First-principles data

Calculations on Sr6N2Po3 in I4/mmm with r2SCAN+rVV10 yield an energy separation ΔE to the next valence band of 0.00 eV.